Computed values

formula; space group; case; theory; result
Fe6GeSi; P4/mmm; -; r2SCAN+DMFT at 600 K with a fixed double counting; "resistivity change with the assumed scattering rate scaled by 0.1 7 %; DMFT-calculated S²/ρ in the PM phase at 600 K 1.9 μW/(cm K²); paramagnetic-state electron thermal conductivity at 600 K from dynamical mean-field theory 9.5 W/mK"
Ta4Fe5Sb4 (tantalum iron antimonide); P-43m; j: 0.2, double counting: fixed, bands: r2scan, kelvin: 600; r2SCAN+DMFT at 600 K with J = 0.2 eV and a fixed double counting; resistivity change with the assumed scattering rate scaled by 0.1 64 %
Sr2LaCu3O6; Cmcm; double counting: fixed, bands: r2scan, kelvin: 600; r2SCAN+DMFT at 600 K with a fixed double counting; resistivity change with the assumed scattering rate scaled by 0.1 48 %
Ba2Mn3GaGeAs3; P1; j: 1.1, double counting: fixed, bands: r2scan, kelvin: 600; r2SCAN+DMFT at 600 K with J = 1.1 eV and a fixed double counting; "resistivity change with the assumed scattering rate scaled by 0.1 12 %; paramagnetic-state electron thermal conductivity at 600 K from dynamical mean-field theory 1.0 W/mK"
divanadium trioxide; Pbcn; double counting: following, bands: r2scan, kelvin: 600; r2SCAN+DMFT at 600 K; "resistivity change with the assumed scattering rate scaled by 0.1 8 %; DMFT-calculated S²/ρ in the PM phase at 600 K 0.3 μW/(cm K²); paramagnetic-state electron thermal conductivity at 600 K from dynamical mean-field theory 0.7 W/mK"
manganese nickel nitride antiperovskite; -; double counting: fixed, bands: r2scan, kelvin: 600; r2SCAN+DMFT at 600 K with a fixed double counting; "resistivity change with the assumed scattering rate scaled by 0.1 1 %; DMFT-calculated S²/ρ in the PM phase at 600 K 0.0 μW/(cm K²); paramagnetic-state electron thermal conductivity at 600 K from dynamical mean-field theory 8.0 W/mK"
Fe-In compound FeIn; P4/mmm; double counting: fixed, bands: pbesol, kelvin: 600; PBEsol+DMFT at 600 K with a fixed double counting; "resistivity change with the assumed scattering rate scaled by 0.1 2 %; DMFT-calculated S²/ρ in the PM phase at 600 K 0.2 μW/(cm K²); paramagnetic-state electron thermal conductivity at 600 K from dynamical mean-field theory 7.7 W/mK"
MgFe2As2 (magnesium iron arsenide); P2/c; double counting: fixed, bands: r2scan, kelvin: 600; r2SCAN+DMFT at 600 K with a fixed double counting; "resistivity change with the assumed scattering rate scaled by 0.1 2 %; DMFT-calculated S²/ρ in the PM phase at 600 K 1.5 μW/(cm K²); paramagnetic-state electron thermal conductivity at 600 K from dynamical mean-field theory 5.5 W/mK"
Mn-Bi compound Mn3Bi; Cmcm; double counting: fixed, bands: r2scan, kelvin: 600; r2SCAN+DMFT at 600 K with a fixed double counting; "resistivity change with the assumed scattering rate scaled by 0.1 0.00 %; DMFT-calculated S²/ρ in the PM phase at 600 K 0.0 μW/(cm K²); paramagnetic-state electron thermal conductivity at 600 K from dynamical mean-field theory 7.3 W/mK"
Mn4FeAl5Si5; I4mm; double counting: fixed, bands: r2scan, kelvin: 600; r2SCAN+DMFT at 600 K with a fixed double counting; "resistivity change with the assumed scattering rate scaled by 0.1 32 %; paramagnetic-state electron thermal conductivity at 600 K from dynamical mean-field theory 1.1 W/mK"
Ca2CuN2 (calcium copper nitride); I4/mmm; double counting: following, bands: r2scan, kelvin: 600; r2SCAN+DMFT at 600 K; resistivity change with the assumed scattering rate scaled by 0.1 89 %
YCoGe (yttrium cobalt germanide); P4/nmm; double counting: fixed, bands: r2scan, kelvin: 600; r2SCAN+DMFT at 600 K with a fixed double counting; resistivity change with the assumed scattering rate scaled by 0.1 68 %
L12 CoPt3; -; double counting: fixed, bands: r2scan, kelvin: 600; r2SCAN+DMFT at 600 K with a fixed double counting; resistivity change with the assumed scattering rate scaled by 0.1 57 %
RuVO4 (ruthenium vanadium oxide); P21/c; double counting: following, bands: r2scan, kelvin: 600; r2SCAN+DMFT at 600 K; resistivity change with the assumed scattering rate scaled by 0.1 56 %
Ta6Co16Si7 G phase; -; double counting: fixed, bands: r2scan, kelvin: 600; r2SCAN+DMFT at 600 K with a fixed double counting; resistivity change with the assumed scattering rate scaled by 0.1 61 %
Tb-Fe-Al compound Tb2Fe3Al; P63/mmc; double counting: fixed, bands: r2scan, kelvin: 600; r2SCAN+DMFT at 600 K with a fixed double counting; "resistivity change with the assumed scattering rate scaled by 0.1 10 %; paramagnetic-state electron thermal conductivity at 600 K from dynamical mean-field theory 11.2 W/mK"
Mg2NiIrO6 (magnesium nickel iridium oxide); P21/c; -; r2SCAN+DMFT at 600 K; resistivity change with the assumed scattering rate scaled by 0.1 52 %
V2MnCo2NiSb3; Imm2; u: 3.0, double counting: fixed, bands: r2scan, kelvin: 600; r2SCAN+DMFT at 600 K with U = 3 eV and a fixed double counting; "resistivity change with the assumed scattering rate scaled by 0.1 39 %; DMFT-calculated S²/ρ in the PM phase at 600 K 30.0 μW/(cm K²); paramagnetic-state electron thermal conductivity at 600 K from dynamical mean-field theory 1.9 W/mK"
Ti4Fe5Sb4 (titanium iron antimonide); P-43m; double counting: fixed, bands: r2scan, kelvin: 600; r2SCAN+DMFT at 600 K with a fixed double counting; resistivity change with the assumed scattering rate scaled by 0.1 60 %
ferrous telluride; Cmme; double counting: fixed, bands: r2scan, kelvin: 600; r2SCAN+DMFT at 600 K with a fixed double counting; "resistivity change with the assumed scattering rate scaled by 0.1 2 %; DMFT-calculated S²/ρ in the PM phase at 600 K 0.4 μW/(cm K²); paramagnetic-state electron thermal conductivity at 600 K from dynamical mean-field theory 3.1 W/mK"
LaMnB4 (lanthanum manganese boride); Cmmm; double counting: fixed, bands: r2scan, kelvin: 600; r2SCAN+DMFT at 600 K with a fixed double counting; resistivity change with the assumed scattering rate scaled by 0.1 49 %
Na4Ca4Mn8Sn3Sb5; P4mm; double counting: following, bands: r2scan, kelvin: 600; r2SCAN+DMFT at 600 K; resistivity change with the assumed scattering rate scaled by 0.1 75 %